First-principles data

## ScMn10Si2 (Cmcm)
DFT-r2SCAN results
shortest Mn–Si bond length: 2.43 Å
shortest Mn–Mn distance: 2.44 Å
shortest Sc–Mn bond length: 2.94 Å

## Nb12PdAl3 (Pmmm)
DFT-r2SCAN results
imaginary part of the interband dielectric function at 0.5 eV: 145
imaginary part of the interband dielectric function at 0.75 eV: 75
imaginary part of the interband dielectric function at 1 eV: 51
imaginary part of the interband dielectric function at 1.25 eV: 42
imaginary part of the interband dielectric function at 1.5 eV: 37
imaginary part of the interband dielectric function at 2 eV: 29

## Cs2NaSnSb2 (Ibam)
r²SCAN+rVV10 results
tin 5s density of states at the Fermi energy per eV per tin atom: 0.30
tin 5p density of states at the Fermi energy per eV per tin atom: 0.067
antimony 5s density of states at the Fermi energy per eV per antimony atom: 0.004
antimony 5p density of states at the Fermi energy per eV per antimony atom: 0.39

## Sc7HfZr4 (P2/m)
DFT-r2SCAN results
formation energy from the elements: 0.0 eV atom⁻¹

## C10H22O4 (P21/c)
r²SCAN+rVV10 results
cell volume per atom: 7 Å³/atom

## La3Rh2Sn7 (Cmmm)
DFT-r2SCAN results
resistivity × MFP, worst axis: 43.9 ×10⁻¹⁶ Ω m²

## CaFeAs2O7 (P21/c)
r²SCAN+U results
E_hull: 19 meV/atom
density: 4.00 g cm⁻³

## CuRh2O6 (Pmn21)
DFT-r2SCAN results
E_hull: 62 meV/atom
cohesive energy of the solid: 4.29 eV atom⁻¹
density: 6.65 g cm⁻³

## CaAlB14 (Imma)
DFT-r2SCAN results
cell volume per atom: 8 Å³/atom

## C24H28Ni2 (P-1)
r²SCAN+rVV10 results
m*h (10° off [1−10]): 3.5 mₑ
m*h (21° off [11−1]): 6.3 mₑ
m*h (16° off [101]): 17 mₑ

## Hf6CoAs2 (P-62m)
DFT-r2SCAN results
cell volume per atom: 19 Å³/atom

## Ba8Pt2Au3 (C2/m)
DFT-r2SCAN results
average Bader charge of Ba: 0.98 e
average Bader charge of Pt: -1.76 e
average Bader charge of Au: -1.43 e

## Nb2PtGa (Pmmm)
DFT-r2SCAN results
DOS(EF): 0.66 per eV per atom

## HoCu2Ge2 (I4/mmm)
DFT-r2SCAN results
number of 5d electrons per holmium atom in filled states: 2.2
holmium 5d band centre (filled states only, Fermi level at zero): -3.02 eV
number of 3d electrons per copper atom in filled states: 9.7
copper 3d band centre (filled states only, Fermi level at zero): -3.69 eV
number of 4s electrons per germanium atom in filled states: 1.4
germanium 4s band centre (filled states only, Fermi level at zero): -9.52 eV

## TlHgPuCl6 (P-31c)
r²SCAN+U results
total magnetic moment per atom: 0.6 μB/atom

## Tl3TiOF5 (P1)
r²SCAN shifted to the HSE06 gap results
lowest photon energy with direct absorption coefficient α_dir ≥ 1 μm⁻¹: 4.94 eV
lowest photon energy with direct absorption coefficient α_dir ≥ 10 μm⁻¹: 5.32 eV
optical absorption coefficient for vertical transitions at a wavelength of 589 nm: 0.00 per μm